Computed values

GGA-PBEsol run on (100) Mn2CrCGe surface in I4/mcm, film thickness 5.2 Å (remark: doubtful) finished: average distance from each atom to its closest neighbor = 1.971 angstrom, film thickness (nucleus to nucleus) = 4.216 angstrom, shortest interatomic distance = 1.815 angstrom
HSE run on RuOsTe4 in P2/m, neutral native Os interstitial, 24-atom supercell finished: calculated energy separation between the highest filled and lowest empty states = 0.083 eV